r2SCAN run on SrLaZn4 in No. 44 finished: field gradient Vzz (Sr) = -2.60 ×10²¹ V/m², field gradient's asymmetry (Sr) = 0.13, quadrupole coupling size (Sr) = 19.2 MHz, highest NQR line (Sr) = 3.19 MHz, field gradient Vzz (La) = -6.13 ×10²¹ V/m², field gradient's asymmetry (La) = 0.92
r2SCAN+rVV10 run on Tl2CeSnTe4 in No. 10 finished: field gradient Vzz (Sn) = 3.67 ×10²¹ V/m², field gradient's asymmetry (Sn) = 0.24
HSE06 run on perovskite SmMnO3 (remark: 4f moments left out) finished: sizes of the largest moments within atomic spheres (Mn) = 3.33 μB
r2SCAN run on Hf3Zr3PtBi2 in No. 189 finished: resistivity times mean free path along worst axis = 88.3 ×10⁻¹⁶ Ω m²
r2SCAN run on Pd3Te4 in No. 12 (remark: metallic, and in good metals electrons carry most of the heat) finished: electronic thermal conductivity by Wiedemann Franz at 300 K = 20 W/(m K), bulk over shear modulus = 3.14, longitudinal sound speed = 3.64 km/s, transverse sound speed = 1.72 km/s, mean sound speed = 1.94 km/s, Debye temperature = 201 K, minimum lattice thermal conductivity = 0.48 W/(m K)
r2SCAN run on La6Ir3Au2 in No. 12 finished: reflectance (450 nm) = 34 %, reflectance (550 nm) = 38 %, reflectance (633 nm) = 57 %, reflectance (650 nm) = 58 %
r2SCAN+rVV10 run on ordered AuIn0.5Ga0.5Te2 in No. 82 finished: absorption of a small sphere in water (400 to 700 nm) = 11 μm²/μm³, absorption of a small sphere in water (700 to 1350 nm) = 3.2 μm²/μm³
r2SCAN+rVV10 run on Y2SnBi in No. 63 finished: bulk modulus = 64 GPa